formula; space group; functional; result
La3Mg2Co2; C2/m; r2SCAN meta-GGA; "quadrupole coupling size (Co) 35.0 MHz; highest NQR line (Co) 7.06 MHz"
NZP-type KHf2(PO4)3; -; r2SCAN meta-GGA; "quadrupole coupling size (Hf) 351 MHz; highest NQR line (Hf) 75.3 MHz; field gradient Vzz (P) 0.45 ×10²¹ V/m²; field gradient's asymmetry (P) 0.75"
MnCoAs; Pnma; r2SCAN meta-GGA; "quadrupole coupling size (Co) 14.3 MHz; highest NQR line (Co) 2.88 MHz; field gradient Vzz (As) 4.50 ×10²¹ V/m²; field gradient's asymmetry (As) 0.67; quadrupole coupling size (As) 33.8 MHz; highest NQR line (As) 18.2 MHz"
NiTaO4; P2/c; r2SCAN+U; "quadrupole coupling size (Ta) 1167 MHz; highest NQR line (Ta) 243 MHz"
C4H16Ga2MnN4S4; C2/c; r2SCAN+rVV10; "quadrupole coupling size (Ga) 9.59 MHz; highest NQR line (Ga) 5.45 MHz"
GaSn2Bi; R3m; r2SCAN+rVV10; "quadrupole coupling size (Bi) 217 MHz; highest NQR line (Bi) 36.2 MHz"
BaNbF6; C2/m; r2SCAN meta-GGA; "quadrupole coupling size (Nb) 99.1 MHz; highest NQR line (Nb) 16.0 MHz"
C13H9AlBCl6N; P-1; r2SCAN+rVV10; "quadrupole coupling size (Al) 1.61 MHz; highest NQR line (Al) 0.440 MHz; field gradient Vzz (B) 2.97 ×10²¹ V/m²; field gradient's asymmetry (B) 0.15; quadrupole coupling size (B) 2.91 MHz; highest NQR line (B) 1.46 MHz"
CaLaAgSi3; Fmmm; r2SCAN meta-GGA; "quadrupole coupling size (La) 9.09 MHz; highest NQR line (La) 1.88 MHz; field gradient Vzz (Ag) 12.6 ×10²¹ V/m²; field gradient's asymmetry (Ag) 0.15"
Tl3Mn2GeCl9; P-3m1; r2SCAN+U+rVV10; "quadrupole coupling size (Ge) 0.561 MHz; highest NQR line (Ge) 0.093 MHz"
Cs3Cr2O8H; C2/m; r2SCAN meta-GGA; "quadrupole coupling size (H) 0.035 MHz; highest NQR line (H) 0.028 MHz"
RbGa(SeO4)2; P-3; r2SCAN meta-GGA; "quadrupole coupling size (Ga) 2.73 MHz; highest NQR line (Ga) 1.36 MHz; field gradient Vzz (Se) -7.10 ×10²¹ V/m²; field gradient's asymmetry (Se) 0.00"